According to r²SCAN, CoTa$_2$ in I4/mcm, tetragonal has a magnetization M of 0.0 μB per atom.
At the r2SCAN+rVV10 level, fcc cobalt metal shows a magnetization M of 1.8 μB per atom. As measured, it has a saturation moment per atom of 1.7 μB (close-packed cubic).
According to r²SCAN, Ca$_6$N$_3$HBr$_2$ in P$\bar{3}$m1, trigonal has a magnetization M of 0.0 μB per atom.
According to r²SCAN, NbSr$_2$O$_4$ in I4/mmm, tetragonal has a magnetization M of 0.0 μB per atom.